Computed values

Within r²SCAN, Cu2Pt3 (R-3m) is found to have a density of states within about 0.2 eV of the Fermi level of 0.826 states/eV per atom, a shear modulus (Hill average) of 70.82 GPa, a Young's modulus (Hill average) of 192.4 GPa, an elastic constant C11 of 389.3 GPa, an elastic constant C12 of 169.4 GPa and an elastic constant C13 of 151.9 GPa.
Within GGA-PBEsol, rhodium aluminide (RhAl) (P213) is found to have a shear modulus (Hill average) of 88.75 GPa, a Young's modulus (Hill average) of 231.2 GPa, an elastic constant C11 of 309.5 GPa, an elastic constant C12 of 137.6 GPa, an elastic constant C44 of 90.67 GPa and a Poisson's ratio (Hill average) of 0.302.